First-principles data

Q: What does r2SCAN+rVV10 give for Cu2TlICl2 in P21/m, #11?
A: The band center ε_5p − E_VBM of occupied I states is -3.30 eV, the Cl 3p PDOS per atom integrated over occupied states is 5.5 and the band center ε_3p − E_VBM of occupied Cl states is -3.55 eV.

Q: What does DFT-r2SCAN give for SrSnO3 in C2/c?
A: The average Bader volume per Sr atom is 17.7 Å3, the average Bader volume per Sn atom is 10.7 Å3 and the average Bader volume per O atom is 15.9 Å3.

Q: What does DFT-r2SCAN give for ZrZnCa2S5 in Cmc21, #36?
A: The electron effective mass is 0.61 m₀.

Task: estimate the DFT-r2SCAN result for Ba3Ta2N5F2 in I4/mmm.
Answer: R at λ = 450 nm 25 %, R at λ = 550 nm 26 %, R at λ = 633 nm 22 % and R at λ = 650 nm 22 %

Q: What does DFT-r2SCAN give for SnIn2Ag in P4/mmm, #123?
A: The σ_abs/V for a small spherical nanoparticle in water at λ = 400–700 nm is 4.7 μm²/μm³ and the σ_abs/V for a small spherical nanoparticle in water at λ = 700–1350 nm is 1.2 μm²/μm³.

Task: estimate the DFT-r2SCAN result for Rh2CaSrGe2 in P4mm, #99.
Answer: CIE L* 75, CIELAB red-green coordinate a* -1, CIELAB yellow-blue coordinate b* 13 and chroma (C*ab) 13

Task: estimate the DFT-r2SCAN result for Sc2CaSiN4 in Cmcm, #63.
Answer: splitting of the top two valence bands 0.20 eV

Task: estimate the DFT-r2SCAN result for BiPd5Mg6 in Immm, #71.
Answer: plasma frequency ωp 5.17 eV, root-mean-square Fermi velocity 7.61 ×10⁵ m/s, figure of merit ρ0λ 14.6 ×10⁻¹⁶ Ω m², lowest Drude plasma frequency 4.83 eV, maximum plasma frequency 5.47 eV and ρλ along the most favorable axis 13.3 ×10⁻¹⁶ Ω m²